Calculated properties

[r2SCAN meta-GGA] W at the [-111] Σ13 (431) symmetric tilt grain boundary in bcc Mo, 1 solute atom per 1.01 nm² (remark: this method missed its lab check): lowest segregation energy, referenced to a substitutional site in bulk Mo (negative values favour segregation) = 0.02 eV